| Formula | Space group | Method | Atomic volume [Å^3/atom] |
|---|---|---|---|
| Sn4PbGeS2Te4 | Cm | PET-OMat-S (machine-learned potential) | 30.5 |
| Nb$_{2}$AlC | R3m | HSE12 | 14.3 |